compound	functional	energy referenced to the starting point [eV]
Si: the Si(001) surface with 1 As, 1 Si and 2 H added, structure be96d9	PBEsol	-2.22